Simulation summary

- the reaction Al(N(CH3)3)* → Al* + N(CH3)3* on Al/Ru-terminated RuAl(110): rev-vdW-DF2 Al-N distance in the transition state (breaking bond) 3.87 Å, magnitude of the transition state's imaginary frequency (rigid slab) 63 cm-1, net Bader charge on the adsorbate in the transition state 0.91 e, zero-point correction to the forward barrier -0.09 eV
- reaction Al(N(CH3)2)2(iPr-amd)* → Al(N(CH3)2)2* + iPr-amd* on Al-terminated NiAl(100), iPr-amd: N,N'-diisopropylacetamidinate: rev-vdW-DF2 Al-N distance in the transition state (breaking bond) 2.39 Å, magnitude of the transition state's imaginary frequency (rigid slab) 60 cm-1, net Bader charge on the adsorbate in the transition state -1.75 e, zero-point correction to the forward barrier 0.03 eV